First-principles data

crystal; symmetry; case; functional; remark; result
Sc₂RuPd; P4/mmm; (110)-oriented surface, film thickness 6.8 Å; r2SCAN; -; E_vac − EF 4.07 eV
LaNiIn; P-62m; (10-10)-oriented surface, film thickness 12.8 Å; PBEsol; -; D(E) averaged from about 0.2 eV below to about 0.2 eV above EF 0.855 states/eV per atom
HfZr4Se7Te3; P3m1; P substituting for Se (site 7 of 7), 1 in 21; HSE12s; -; D(E) averaged from about 0.4 eV below to about 0.4 eV above EF 0.143 states/eV per atom
Zr₃GeS₂Se₆; P1; -; rev-vdW-DF2; -; "D(E) averaged from about 0.4 eV below to about 0.4 eV above EF 0.338 states/eV per atom; mixing enthalpy with respect to P-1 Zr₂SSe₃ and P-1 Ge₂SSe₃ 49.33 meV per atom"
TiPdGe; P-62m; -; r2SCAN+rVV10; -; D(E) averaged from about 0.4 eV below to about 0.4 eV above EF 0.577 states/eV per atom
Sr₆SeTe₅; C2/m; Bi_Te defect (site 1 of 3), substituted fraction x = 1/15; WC; -; "total spin moment per cell 0.993 μB; maximum site-projected spin moment 0.515 μB"
Y2Si3Ge3; C2/m; -; r2SCAN; -; formation energy from the elements -0.41 eV/atom
La₄GeAs₂; I-42d; Si_Ge defect, substituted fraction x = 1/4; LDA; doubtful: it includes the strain energy of another functional's geometry; substitution energy E_sub 0.39 eV
HfPd₆Ag; P4/mmm; Li_Pd defect (next to 4 Ag and 8 Pd), substituted fraction x = 1/24; r2SCAN; -; substitution energy E_sub -0.59 eV
HfNbTi₃C₅; I4mm; (110)-oriented surface, film thickness 8.8 Å; PBEsol; -; surface energy γ 1.76 J/m^2
NbNi2Te2Se; P-1; neutral Ni-on-Se antisite, 36-atom cell, from the pure elements; r2SCAN+rVV10; -; E_f 3.34 eV
MoPtPdNi; P4mm; (110)-oriented surface, film thickness 5.7 Å; EAM (force field); -; surface energy γ 1.99 J/m^2
In₇AlP₂Sb₆; Pm; -; r2SCAN; -; calculated E_LUMO − E_HOMO 0.000 eV
Hf₃Zr₂S₈Te₂; P-3m1; V_S× defect (site 1 of 4), 45-atom supercell; r2SCAN+D3(BJ); -; D(E) averaged from about 0.4 eV below to about 0.4 eV above EF 0.298 states/eV per atom
CaTiO₃ (calcium titanate); Imma; V_Ti× defect, 40-atom simulation cell, with respect to the elemental phases; SCAN+rVV10; doubtful: it includes the strain energy of another functional's geometry; E_f 16.50 eV
L12 TiPt3; Pm-3m; Au substituting for Ti, 1 in 8; r2SCAN; doubtful; substitution energy E_sub 2.77 eV
ScInN₂; P3m1; (11-20)-oriented surface, film thickness 7.1 Å; N12; -; calculated Eg^dir 1.196 eV
AgZnGaS₃; P1; -; HSE06; -; calculated bandgap energy 1.96 eV
TiVGe; Pnma; (100)-oriented surface, film thickness 13.2 Å; rMS-RPBEl; -; E_vac − EF 3.01 eV
In2MnNiO6; P21/c; (010) surface, 8.0 Å film; r2SCAN; -; valence band maximum below the vacuum level 6.16 eV
WRuNi2; I-4m2; (100) surface, 5.5 Å film; r2SCAN; -; E_vac − EF 4.67 eV
BaSrGe; F-43m; -; LDA; doubtful: the gap is so narrow that the bands may be crossed or inverted; calculated bandgap energy 0.04 eV
Ag5Ge2O6; P-31m; neutral Ge-on-Ag antisite (10-fold site), 39-atom cell, from the pure elements; HSE06; doubtful: it includes the strain energy of another functional's geometry; E_f -0.55 eV
cubic BAs; F-43m; Cu substituting for B, 1 in 27; PBEsol; doubtful; substitution energy E_sub 2.01 eV